Computed values

When a surface Al atom (bonded to F and 2 O, and to F of the adsorbate; 1.0 Å below the adsorbate-free surface's top heavy atom) beside intact adsorbed WF6 on amorphous Al2O3 with 7.2 F per nm² (coverage 0.90 per nm²) is calculated with PBEsol ΔSCF on r2SCAN+rVV10 geometries (remark: its lab check passed, but had no case like this; one small patch, and a learned potential made the glass; the surface is metastable, as it has a lower form; its calibration, in a metal, may not carry over; a bond of the surface opens), the core-level Al 2p3/2 binding energy (from the vacuum level of the adsorbate-free surface, calibrated to one measured line) is 81.04 eV.

We ran ωB97M-V//ωB97X-D3(BJ) on gaseous CH3N(CH2)CH2CH3 (remark: not checked against measurements; the ion is at best metastable) and found that its adiabatic electron affinity is -0.33 eV.

When the Ru(PF3) + H⁺ dissociation channel of isolated RuH(PF3)⁺ is calculated with ωB97M-V//ωB97X-D3(BJ) (remark: not checked against measurements), the dissociation energy at 0 K is 8.51 eV.

We ran r2SCAN-D4/SMD//B3LYP-D4 on oxidation by aqueous ClO⁻ of the Ge–Ge bond in germanium modeled as a GeH2(GeH3)–GeH3 cluster (concerted oxidation with 3 additional explicit waters, etchant concentration 1 mol L⁻¹) (remark: this method missed its lab check) and found that its Gibbs energy of the reactant complex relative to the separated reactants (25 °C) is 28.6 kJ/mol, its Gibbs energy of the transition state relative to the separated reactants (2 Ge-O bonds form, Ge-Ge breaks and O-Cl breaks, 25 °C) is 83.7 kJ/mol and its Gibbs energy of the product complex relative to the separated reactants (25 °C) is -296.4 kJ/mol.

When an O atom (bonded to 1 In, 1 Ga and 1 Zn; 3.04 Å from the defect) at an O vacancy holding one H (charge +1; as H on metal; the missing O was bonded to 1 In and 3 Zn; nearest metals Zn at 1.8 Å, Zn at 2.0 Å, In at 2.2 Å, Zn at 2.6 Å and Ga at 3.3 Å) in InGaZnO4 (amorphous) is calculated with r2SCAN meta-GGA (remark: such values missed their lab check; a learned potential made the glass), the quadrupole coupling C_Q of ¹⁷O is 4.67 MHz and the field-gradient asymmetry η is 0.43.

When a N_Si center in beta-silicon nitride (charge -2, spin 1/2, about C1 symmetry, nucleus: Si with 4 N at 1.72 to 1.78 Å, 2.6 Å from the atom with the most spin) is calculated with r2SCAN on HSE06 geometries, the net spin on the atom (in its Voronoi cell) is 0.009 electrons.

We ran ωB97M-V without VV10//ωB97X-D3(BJ) on gaseous Sc(MeCp)2 (name: bis(methylcyclopentadienyl)scandium) (remark: not checked against measurements) and found that its mean static electronic polarizability is 24.3 Å³.

When an O atom (neighbours Ga at 1.89 Å (which has 4 O), Zn at 1.98 Å (4 O), In at 2.03 Å (4 O)) in amorphous 1:1:2 indium-gallium-zinc oxide (quenched sample no. 4, free of defects, convolved with a 1 eV broadening function, energies calibrated on the observed peak of ZnO) is calculated with LAK with a full core hole on r2SCAN geometries (remark: such values missed their lab check; a learned potential made the glass), the onset of the O K-edge absorption (where the cross-section reaches 0.25 Mb) is 531.28 eV, the centroid of the O K-edge absorption (over 528 to 548 eV) is 538.45 eV, the peak energy of the O K-edge absorption (1st of 2 peaks) is 535.3 eV and the peak energy of the O K-edge absorption (2nd of 2 peaks) is 546.7 eV.

When BHF2 adsorbed on Mo(110) is calculated with detailed balance with unit sticking on RPBE//rev-vdW-DF2 (remark: the same calculation in rev-vdW-DF2 missed its lab check on binding energies), the log10 of the desorption rate constant in s⁻¹ (200 °C) is 11.5, the log10 of the desorption rate constant in s⁻¹ (300 °C) is 12.4 and the log10 of the desorption rate constant in s⁻¹ (400 °C) is 13.0.

We ran LC-ωPBE-D3(BJ)/SMD//B3LYP-D4 on H3PO4 + SiF(OH)2(OSiH3) → SiF(OH)2(OP(O)(OH)2) + SiH3(OH) in water (1 mol dm⁻³ in pure water, undissociated forms, no explicit solvent) (remark: checked against only a few measurements) and found that its Gibbs energy of reaction at 25 °C is 16.7 kJ/mol.

We ran harmonic transition-state theory on rev-vdW-DF2 on the elementary step Ta(C2H5)Cl4* + * → TaCl4* + C2H5* on Al-terminated Al3Ta(110) (remark: this method missed its lab check on barriers) and found that its log10 of the forward rate constant in s⁻¹ (200 °C) is 8.9, its log10 of the forward rate constant in s⁻¹ (300 °C) is 9.6 and its log10 of the forward rate constant in s⁻¹ (400 °C) is 10.1.

We ran DFT (PBEsol) on the (110) surface of W (space group Im-3m) (unreconstructed) (remark: not checked against measurements) and found that its surface energy is 3.58 J/m². Experimentally, W (Im-3m) has a mean surface energy of 2.9 J/m².

We ran r2SCAN meta-GGA on an O vacancy near the interface of HfO2 on Si(001) (5.2 Å into the amorphous HfO2 from interface 2, the lower (001) face of Si against HfO2, at a site bonded to 3 Hf, Fermi level at the VBM of Si, against O2 molecules) (remark: one site in one model; not checked against measurements) and found that its formation energy (charge +1) is 5.99 eV and its formation energy (charge 0) is 6.94 eV.

We ran HSE06 hybrid DFT on an O vacancy with added N near the interface of amorphous Al2O3 on amorphous InGa3Zn2O8 (2.6 Å into the amorphous InGa3Zn2O8 from interface 1) (remark: one site in one model; includes a wider rearrangement of the stack; this method missed its lab check) and found that its transition level above valence band of amorphous InGa3Zn2O8 (+2/+1) is 1.22 eV.

When rock salt AlN with Mg on 25% of the cation sites and Mo on 8.33% of the cation sites (stress-free, one quasi-random Al32Mg12Mo4N48 cell) is calculated with DFT-LDA (remark: not checked against measurements), the lattice constant a is 4.108 Å.

We ran ωB97M-V//ωB97X-D3(BJ) on the gas-phase silylation TaCl5 + SiHCl3 → Ta(SiCl3)Cl4 + HCl and found that its Eckart tunneling factor at the highest transition state (100 °C) is 1, its Eckart tunneling factor at the highest transition state (200 °C) is 1, its Eckart tunneling factor at the highest transition state (300 °C) is 1 and its Eckart tunneling factor at the highest transition state (400 °C) is 1.

We ran r2SCAN+rVV10 on rescaled PBEsol geometries on the (775) face of rhodium metal (Rh) (space group Fm-3m, No. 225) (miscut from (111), without reconstruction) (remark: not checked against measurements; run without spin, though a magnetic state lies lower) and found that its surface energy is 2.79 J/m².

We ran HSE06 hybrid DFT on a Cu_Ga center in α-gallium(III) nitride (charge +1, spin 3/2, about C3v symmetry, nucleus: N with 1 Cu at 1.96 Å and 3 Ga at 1.97 Å, 1.96 Å from the atom with the most spin) and found that its isotropic ¹⁴N hyperfine coupling a is 10.1 MHz, its axial ¹⁴N hyperfine coupling b (A∥ = a + 2b) is 5.40 MHz, its quadrupole coupling eQVzz/h of ¹⁴N is 1.99 MHz, its field-gradient asymmetry η is 0.00, its net spin on the atom (in its Voronoi cell) is 0.424 electrons and its net s spin on the atom (in its PAW sphere) is 0.016 electrons.

We ran HSE06 hybrid DFT on a N_i center in alpha-quartz silicon dioxide (charge -2, spin 1/2, about C1 symmetry, nucleus: N with 2 Si at 1.73 to 1.76 Å, part of the defect and with the most spin) (remark: this charge is never the stable one) and found that its net p spin on the atom (in its PAW sphere) is 0.475 electrons.

We ran B3LYP-D4/C-PCM with 12 explicit outer waters on the neutral complex [Sb(OH)5(H2O)] in water (octahedral structure, 2S + 1 = 1) and found that its mean bond length from Sb to hydroxide is 2.000 Å, its mean bond length from Sb to water is 2.140 Å, its mean number of hydrogen bonds donated to the outer waters is 6 and its mean number of hydrogen bonds accepted from the outer waters is 5.7.

We ran r2SCAN-D4/SMD//B3LYP-D4 with 12 explicit outer waters on the aqueous half-reaction [CeF5(H2O)2]⁻ + e⁻ ⇌ [CeF5(H2O)]²⁻ + H2O (remark: the method's mean absolute error on like measurements is 0.30 V; Ce's f orbital was held fixed, which can move it by several kJ/mol) and found that its standard reduction potential vs SHE is -0.21 V.

When Cl at the coincidence interface of Rh(111) with Si-terminated 3C-SiC(111) (one solute atom per 0.75 nm², matched at 4:3 surface cells, rotated by 30°, SiC strained by 0.7% and 0.7%) is calculated with RPBE (remark: the same calculation in r2SCAN missed its lab check; an idealized interface, with no sites tried inside the SiC; the conductor would break within itself first; includes a transfer of charge that parted faces wouldn't have), the Rice-Wang change in the work of separation per solute atom (negative if embrittling) (solute on the SiC fracture surface) is -4.96 eV.

We ran r2SCAN+rVV10 on the reaction WCl5 → WCl3* + Cl* + Cl* (in which further bonds part too) on bare Ru(0001) (1.01 nm² cell) and found that its W-Cl distance at the transition state (a bond that the reaction breaks) is 3.11 Å, its lower bound on the transition state's imaginary frequency is 120 cm-1 and its zero-point correction to the transition-state energy (relative to the separated reactants) is 0.01 eV.

We ran transition-state theory on r2SCAN+rVV10 (no better than guessing on published processes) on the initial uptake of RuO4 after the inhibitor 1,3-dimethylimidazol-2-ylidene (100 Pa; a full layer wherever it stays) on bare Cu(111) vs. methylated a-SiO2 as a SiOCH model (2.8 nm⁻² Si-CH3, 1.4 nm⁻² OH) (10 Pa precursor partial pressure) (remark: this method missed its lab check on sticking probabilities; first steps on ideal surfaces, not a film's selectivity; one patch of a glass that a learned potential made; the slab may have a lower form; this approach missed its lab check on selectivity; uptake on Cu(111) may be too high; uptake on SiOCH may be too low) and found that its log10 of the uptake rate on Cu(111) over that on SiOCH (150 °C) is 13.2, its log10 of the uptake rate on Cu(111) over that on SiOCH (250 °C) is 11.5 and its log10 of the uptake rate on Cu(111) over that on SiOCH (350 °C) is 10.2.

When a Sb_Si center in diamond cubic silicon (q = +1, n_def = 1 × 10²⁰ cm⁻³, no scattering by free carriers) is calculated with HSE06 (partly with r2SCAN force constants) + T-matrix and Boltzmann transport (remark: the same calculation in r2SCAN missed its lab check on dopants that give free carriers), the mean phonon-defect scattering rate from the force-constant change alone (1 THz) is 0.0027 ns⁻¹, the mean phonon-defect scattering rate from the force-constant change alone (1.5 THz) is 0.017 ns⁻¹, the mean phonon-defect scattering rate from the force-constant change alone (2 THz) is 0.069 ns⁻¹, the mean phonon-defect scattering rate from the force-constant change alone (3 THz) is 0.92 ns⁻¹, the mean phonon-defect scattering rate from the force-constant change alone (4 THz) is 10 ns⁻¹ and the mean phonon-defect scattering rate from the force-constant change alone (6 THz) is 9.1 ns⁻¹.

When [TaO(OH)5]²⁻ dissolved in water (octahedral structure, 2S + 1 = 1) is calculated with B3LYP-D4/C-PCM with 12 explicit outer waters, the mean bond length from Ta to oxo is 1.820 Å, the mean bond length from Ta to hydroxide is 2.071 Å, the mean number of hydrogen bonds donated to the outer waters is 4 and the mean number of hydrogen bonds accepted from the outer waters is 9.7.

We ran rev-vdW-DF2//r2SCAN+rVV10 on the reaction Hf* + 4 F* + 4 SiH4(g) → Hf vacancy + HfH4(g) + 4 SiH3F(g) at a top Hf atom (originally bonded to 5 F and 1 O) on non-crystalline HfO2 with 6.7 F atoms per square nanometre (periodic surface cell, 1.19 nm² in area) (remark: r2SCAN+rVV10 missed its lab check on which materials etch; one patch of a glass that a learned potential made; the surface is metastable, as it has a lower form) and found that its overall reaction energy per atom removed is 8.42 eV.

We ran HSE06 on r2SCAN geometries on Ge (Fd-3m) with Tl on 1.56% of the Ge sites (6.8×10²⁰ cm⁻³) (periodic array of neutral dopants, at the undoped r2SCAN lattice, no spin-orbit coupling, conduction band edge taken at L) (remark: not checked against measurements) and found that its shift of the valence band edge on doping (aligned at the host's cores) is 0.179 eV, its spectral weight kept by the valence band edge is 91 %, its share of the valence band edge on Tl is 4.3 %, its shift of the conduction band edge on doping (aligned at the host's cores) is 0.050 eV, its spectral weight kept by the conduction band edge is 96 % and its share of the conduction band edge on Tl is 0.7 %.

We ran PBEsol on r2SCAN geometries on an Rh atom dissolved interstitially in amorphous TiSi (starting positions at the largest voids, after relaxation, mean over sites) (remark: not checked against measurements; a learned potential made the glass) and found that its solution energy (against bulk Rh) is -1.34 eV.

When one W atom on free-standing monolayer h-BN with a single B vacancy whose 3 rim atoms are replaced by O (where it lands) is calculated with r2SCAN+rVV10, the Bader charge of W is 0.06 e, the Hirshfeld moment of W is 5.64 μB, the net spin moment is 6 μB and the shortest W-O distance is 2.97 Å.

We ran ωB97M-V//ωB97X-D3(BJ) on the Rh(CO)4 + H⁺ dissociation channel of isolated RhH(CO)4⁺ (remark: not checked against measurements) and found that its dissociation energy at 0 K is 8.44 eV.

We ran transition-state theory on optB88-vdW//r2SCAN+rVV10 (no better than guessing on published processes) on the initial uptake of RuO4 after the inhibitor trichloro(propyl)silane (100 Pa; a full layer wherever it stays) on clean TiN(100) vs. amorphous Si3N4 (4.3 NH2/nm², 4.3 NH/nm²) (10 Pa precursor partial pressure) (remark: r2SCAN+rVV10 missed its lab check on sticking probabilities; first steps on ideal surfaces, not a film's selectivity; one patch of a glass that a learned potential made; the slab has a lower form; this approach missed its lab check on selectivity; uptake on Si3N4 may be too low; uptake on TiN(100) may be too high) and found that its log10 of the uptake rate on TiN(100) over that on Si3N4 (150 °C) is 11.1 and its log10 of the uptake rate on TiN(100) over that on Si3N4 (250 °C) is 9.7.